Simulation summary

* Ag$_{4}$ZnF$_{7}$ (space group C2/m): r2SCAN meta-GGA minimum zinc–fluorine bond distance d$_{min}$ 1.90 Å, minimum silver–fluorine bond distance d$_{min}$ 2.25 Å
* CrFe7 (space group I4/mmm): r2SCAN meta-GGA closest Fe–Fe contact distance 2.46 Å, minimum chromium–iron bond distance d$_{min}$ 2.49 Å
* RbTlCu$_{2}$Br$_{4}$ (space group I222): r2SCAN+rVV10 minimum copper–bromine bond distance d$_{min}$ 2.26 Å, minimum thallium–bromine bond distance d$_{min}$ 3.30 Å, minimum rubidium–bromine bond distance d$_{min}$ 3.36 Å
* Y2Fe12Co5 (space group R-3m): r2SCAN meta-GGA closest Co–Co contact distance 2.29 Å, minimum iron–cobalt bond distance d$_{min}$ 2.42 Å, minimum yttrium–iron bond distance d$_{min}$ 3.01 Å